Formula & Space group & Case & Functional & Remark & Result \\
\hline
tetragonal Sc$_5$Se$_4$ (120) & I4/m, no. 87 & - & r²SCAN & - & surface energy 0.64 J m⁻² \\
ZrMn6Sn6 & P6/mmm & (10-10) surface & r²SCAN & - & surface energy 1.00 J m⁻² \\
In3S & R-3m & (01-12) surface & r2SCAN+rVV10 & - & surface energy 0.47 J m⁻² \\
orthorhombic Co$_5$Ni$_3$ & Cmmm, no. 65 & - & r²SCAN & - & density ρ 9.18 g/cm^3; energy relative to competing phases 20 meV atom⁻¹; cohesive energy (E$_{coh}$) 4.70 eV per atom; DOS at the Fermi level 0.85 per eV per atom \\
Y3Ru2Hg & P4/mmm & - & r2SCAN+rVV10 & - & mean atomic volume 21.2 Å³ per atom \\
tetragonal Y$_2$CoIn$_8$ (100) & P4/mmm, no. 123 & - & r²SCAN & - & surface energy 0.89 J m⁻² \\
Fe2NiB & Pnma & (201) surface & r²SCAN & perhaps lowered by a distortion & surface energy 2.48 J m⁻² \\
monoclinic Sr$_4$Ta$_{25}$O$_{40}$ & P2/m, no. 10 & - & r²SCAN & - & ratio of the second-largest to the largest principal plasma energy 0.77; flat-surface solar absorptance 69 %; T$_{vis}$ (daylight, 10 nm thick film) 44 %; Q$_{LSP}$ (−ε′/ε″) at 633 nm 0.00; spectral reflectance at 633 nm 31 %; reflectance contrast between polarisations at 633 nm 17 points \\